Within ωB97M-V without VV10//ωB97X-D3(BJ), gaseous AsEt3 (name: triethylarsine) is found to have a dipole moment of 1.02 D.
polar orthorhombic Hf0.5Zr0.5O2 (space group Pca2_1) with 6.25% of the cations replaced by La and 6.25% by Ta (stress-free, one quasi-random Hf14Zr14La2Ta2O64 cell, uniform polarization reversal through the tetragonal structure) was studied in r2SCAN (remark: not checked against measurements), where its polarization switching barrier equals 38.2 meV per formula unit, its energy of the switched state relative to the initial state, with the dopant sites unchanged equals -6.8 meV per formula unit and its ferroelectric polarization Ps along c, half of the total reversal 2P_s equals 49.3 μC/cm².
The etch step *IrCl2 + *Cl → IrCl3(g) (the Ir is an adatom, and takes Cl from the terrace) on Cl-covered Ir(111) (1.0 Cl atoms per nm² on the terrace) (1.02 nm² cell) was studied in rev-vdW-DF2//r2SCAN+rVV10 (remark: not checked against measurements; other bonds change too; the initial surface has a lower form), where its reaction energy excluding product desorption equals 0.27 eV.
A Ga atom (neighbours O at 1.82, 1.84, 1.84 and 1.86 Å; nearest metal Zn at 2.99 Å; 4.45 Å from the defect) at an O vacancy (charge +1; the missing O was bonded to 2 Ga and 2 Zn; nearest metals Zn at 1.4 Å, Ga at 1.8 Å, Zn at 2.3 Å, Ga at 2.3 Å and Ga at 3.4 Å) in In-Ga-Zn oxide (amorphous, 1:3:2 metal atomic ratio) was studied in LAK on r2SCAN geometries (remark: a learned potential made the glass; this form is never the stable one in HSE06), where its s-channel spin population in the atom's projector augmented-wave sphere equals 0.003 electrons, its p-orbital spin population in the atom's PAW sphere equals 0.003 electrons and its d-projected spin population within the atomic PAW sphere equals 0.001 electrons.
Within HSE06 on r2SCAN geometries, an In atom (bonded to 5 O and 1 H; to 6 O without the defect; 1.89 Å from the defect) at an O vacancy holding two H (charge 0; as two H on metals; the missing O was bonded to 2 In and 1 Ga; nearest metals Ga at 1.8 Å, In at 2.1 Å, Zn at 3.0 Å, In at 3.2 Å and Zn at 3.4 Å) in In-Ga-Zn oxide (amorphous, 5:1:6 metal atomic ratio) (remark: such values missed their lab check, which had only other elements; a learned potential made the glass; includes a lasting rearrangement of the glass) is found to have a C_Q (e²qQ/h) of ¹¹⁵In of 150 MHz.
Within HSE06-D3(BJ)//r2SCAN+rVV10 with a ωB97M-V cluster correction, the reaction SiH4(g) → SiH3* + H* (dissociative adsorption) at the two atoms of the upper terrace's last dimer (bare Si and bare Si) on otherwise hydrogen-terminated Si(001) 2x1 surface with rebonded SB-type steps (4.73 nm² cell) (remark: not checked against measurements) is found to have an adsorption energy prior to reaction, negative for binding of -0.31 eV and an energy of reaction, from isolated reactants to product of -2.33 eV.
Within rev-vdW-DF2 on r2SCAN+rVV10 geometries, one CO2 molecule in non-crystalline SiO2 of normal mass density from a bond-switching simulation (remark: not checked against measurements; the glass is a bond-switching model) is found to have a median activation energy of permeability for 5 model cells (peak of the lowest-barrier path across the glass, gas-phase reference) of 0.77 eV and a median diffusion barrier over 5 cells (highest point on the lowest-barrier path through the glass, relative to the lowest-energy site) of 1.17 eV.
Within r2SCAN, the Zr vacancy on Si-terminated C49 ZrSi2(021) (ideal cut) (remark: this method missed its lab check on pure metals' adatoms; its lowest form is Si vacancy plus Si on Zr's site; a lower path may exist; a lower form of the defect may exist; another, rearranged cut of this plane is lower; this ideal face wouldn't be stable in equilibrium) is found to have a barrier height for migration crosswise to [100] of 4.50 eV, an Arrhenius activation energy for diffusion (formation + migration) at right angles to [100], stoichiometric material at 300 °C of 5.05 eV, a migration energy barrier Em across [100] with respect to the path's lowest metastable configuration of 3.91 eV and an ETS − E(unreconstructed defect) for migration across [100] of 3.91 eV.
A N atom occupying an O lattice site complexed with a Ti atom occupying a Hf lattice site in baddeleyite-type hafnium oxide (in its lowest form at each charge) was studied in DD-r2SCAN (remark: not checked against measurements), where its ΔV_rel (q = -1, EF = EV) equals -1.8 Å^3, its relaxation volume ΔV_rel of the -1 charge state, Fermi energy at the conduction band edge equals -3.1 Å^3, its strain derivative of the defect formation energy, dE_f/dε, for biaxial tension in the (001) plane, q = -1, EF at the VBM equals 72 meV/% and its rate of change of formation energy with axial tensile strain, stress applied along [100] only, charge -1, electron chemical potential at the valence band maximum equals -25 meV/%.
the gas-phase dissociation ZrF4(AsH3)⁺ (in loosely held pieces) → ZrF3(AsH3)⁺ + F was studied in ωB97M-V//ωB97X-D3(BJ) (remark: not checked against measurements), where its energy change on dissociation at 0 K equals 3.42 eV.
Within r2SCAN+rVV10//rev-vdW-DF2, SiHOH* → SiOH* + H* on the Si-terminated tetragonal MoSi2(112) surface (remark: the same calculation in rev-vdW-DF2 missed its lab check) is found to have an activation energy (Ea) relative to the adsorbed reactant state of 0.68 eV.
Within harmonic transition-state theory on optB88-vdW//rev-vdW-DF2, the elementary step SiH2SiH2_ad → 2 SiH2_ad on Si-terminated TaSi2(10-12) (remark: the same calculation in rev-vdW-DF2 missed its lab check on barriers; an adsorbate has partly split) is found to have a lg(k_fwd/s⁻¹) at 200 °C of 9.5, a lg(k_fwd/s⁻¹) at 300 °C of 10.0 and a lg(k_fwd/s⁻¹) at 400 °C of 10.3.